Computed values

## orthorhombic TiZrGe₂ in Amm2, No. 38, in the unit cell of TiTaGe₂
PBEsol results
⟨dNN⟩: 2.670 Å
Zr-site bond length averaged over the 12 nearest neighbours: 2.886 Å

## trigonal Ge₂Au₂Te₅ in P3̄m1, No. 164
PBE results
remark: doubtful
electronic density of states near the Fermi level (within about 0.2 eV): 0.437 states/eV per atom

## AgCuSn in I4/mmm, -1.2% uniaxial strain along [110]
PBE results
mean atomic volume: 19.0 Å³/atom

## trigonal GaAlNSb in P3m1, No. 156
PET-MAD-S 1.6 (machine-learned potential) results
formation energy: -0.14 eV/atom

## orthorhombic GaB₅N₄As₂ in Amm2, No. 38
LDA results
theoretical E_gap: 0.00 eV

## monoclinic WHfO₄ in P2/c, No. 13
MACE-MPA-0 (machine-learned potential) results
remark: doubtful: it relaxed to a cell whose proportions differ from the given one's by over 8%
Hill-averaged shear modulus GH: 69.13 GPa
Hill Young's modulus EH: 182.9 GPa
polycrystalline Poisson's ratio ν (Hill average): 0.323
aggregate compressional wave velocity VP: 5.289 km s⁻¹
speed of sound (shear waves, polycrystal): 2.703 km s⁻¹
Debye temperature from elastic constants: 388.8 K

## InGaAl2Sb4 in Cm
PBEsol results
mean atomic volume: 30.2 Å³/atom

## hexagonal WMo₃Se₈ in P6̄m2, No. 187
rev-vdW-DF2 results
effective mass of electrons: 0.56 m_0

## HfZrSnO6 in P3m1
SevenNet-0 (machine-learned potential) results
bulk modulus: 211 GPa

## tetragonal GaAl₃P₂Sb₂ in P4̄m2, No. 115, +2% biaxial strain parallel to (001)
PBE results
direction-averaged hole mass mh (harmonic mean): 0.188 m_0
energy relative to the unstrained structure: 5.813 meV per atom
average in-plane stress (tensile positive): 1.852 GPa

## trigonal In₃Au₂CuSn₆ in P3̄m1, No. 164
PET-OMat-S (machine-learned potential) results
Hill-averaged shear modulus GH: 8.30 GPa
Hill Young's modulus EH: 22.86 GPa
stiffness matrix element C11: 48.37 GPa
stiffness matrix element C12: 31.17 GPa
stiffness matrix element C13: 26.98 GPa
stiffness matrix element C33: 28.91 GPa

## trigonal AgInOSe in P3m1, No. 156
PBE results
cell parameter a: 3.775 Å
c-axis lattice parameter: 6.952 Å
density: 6.148 g/cm³
⟨dNN⟩: 2.363 Å

## rhombohedral Zn₂InGa₃O₈ in R3̄m, No. 166
r2SCAN results
effective mass of electrons: 0.25 m_0

## orthorhombic AgBiO₂ in Pmc2₁, No. 26, (001) plane strained biaxially by +2%, remaining dimensions unchanged
HSE06@PBE results
remark: doubtful: the k-points may have missed a band edge, or a crossing of bands
theoretical E_gap: 1.78 eV

## orthorhombic ScBN₂ in Pmm2, No. 25
rev-vdW-DF2 results
effective mass of electrons: 0.53 m_0

## orthorhombic TiMo in Cmmm, No. 65
PBE results
mean atomic volume: 15.9 Å³/atom

## orthorhombic AsNbO₄ in Pna2₁, No. 33, +0.8% uniaxial strain parallel to [001]
PBEsol results
energy relative to the unstrained structure: 0.345 meV per atom
uniaxial stress (tension positive): 1.219 GPa

## trigonal InAlN₂ in P3m1, No. 156
r2SCAN results
direction-averaged hole mass mh (harmonic mean): 0.490 m_0

## tetragonal Cu₂GaAlSe₄ in I4̄, No. 82, +3% [100] uniaxial strain, lateral dimensions fixed
PBEsol results
direction-averaged hole mass mh (harmonic mean): 0.164 m_0
energy relative to the unstrained structure: 5.523 meV per atom
uniaxial stress (tension positive): 2.789 GPa

## orthorhombic HgZn₃Se₂Te₂ in Pmm2, No. 25, +1% uniaxial strain parallel to [100]
PET-MAD-S 1.6+D3(BJ) (machine-learned potential) results
remark: without LO-TO splitting
maximum zone-center phonon frequency (no LO-TO splitting): 214 cm^-1

## tetragonal FeIr₃PtNi₃ in P4̄m2, No. 115
PET-OMat-S (machine-learned potential) results
remark: without LO-TO splitting
maximum zone-center phonon frequency (no LO-TO splitting): 249 cm^-1

## 2H-Ge, -2.4% biaxial strain parallel to (101̄0)
SCAN results
energy relative to the unstrained structure: 14.40 meV per atom
average in-plane stress (tensile positive): -4.492 GPa

## rhombohedral GeSb₂Se₄ in R3̄m, No. 166
LDA results
theoretical E_gap: 0.00 eV

## Zr6TiGeO16 in C2, -1.2% biaxial strain in the (001) plane
r2SCAN results
theoretical Eg^dir: 4.106 eV

## Na2Zn2CSe in P4mm, +1.2% uniaxial strain along [001]
PBEsol results
effective mass of electrons: 0.12 m_0

## orthorhombic Ga₃AlP₂Bi₂ in Amm2, No. 38
PBEsol+D3 results
frequency of the lowest Γ-point optical mode (negative values denote imaginary frequencies): 24.18 cm^-1

## HgTiPt2 in Fm-3m
PBE results
remark: without LO-TO splitting
maximum zone-center phonon frequency (no LO-TO splitting): 149 cm^-1

## hexagonal HfWN₂ in P6̄m2, No. 187, shear strain of +2.25% between the [0001] and [112̄0] directions
PBEsol results
electronic density of states near the Fermi level (within about 0.2 eV): 0.331 states/eV per atom
mean Fermi speed: 2.762 10⁵ m/s
energy relative to the unstrained structure: 2.840 meV per atom
shear stress: 3.769 GPa

## cubic LiPtAuGa in F4̄3m, No. 216
TPSS results
formation energy: -0.43 eV/atom

## cubic Pr₃Co₆Cd₂ in Im3̄m, No. 229
PBE results
formation energy: 0.06 eV/atom

## rhombohedral PbB₂GeO₆ in R3̄, No. 148, -0.5% biaxial strain parallel to (0001)
PBE results
cell parameter a: 4.822 Å
c-axis lattice parameter: 16.96 Å
density: 5.797 g/cm³
⟨dNN⟩: 1.558 Å
minimum first-shell coordination distance d_min of B: 1.385 Å
distance from boron to the furthest atom in its first coordination sphere: 1.385 Å

## hexagonal WMoCo₆ in P6̄m2, No. 187, -0.8% biaxial strain parallel to (112̄0)
PBE results
mean atomic volume: 11.4 Å³/atom